At the r²SCAN level, tetragonal NbPt₃Al₂ (P4/mmm, No. 123) shows a lightness (L*) of 77, a CIELAB red-green coordinate a* of -1, a b* of 2 and a CIELAB chroma C* of 3.
At the r²SCAN level, cubic Ru₂ZnSn (Fm-3m, No. 225) shows a lightness (L*) of 72, a CIELAB red-green coordinate a* of -8, a b* of -1 and a CIELAB chroma C* of 8.
According to r²SCAN, tetragonal Tb₂InGe₂ (P4/mbm, No. 127) has a lightness (L*) of 78, a CIELAB red-green coordinate a* of 5, a b* of -1 and a CIELAB chroma C* of 5.
At the r²SCAN level, LaIrCuZn (R3m) shows a lightness (L*) of 80, a CIELAB red-green coordinate a* of 3, a b* of 2 and a CIELAB chroma C* of 4.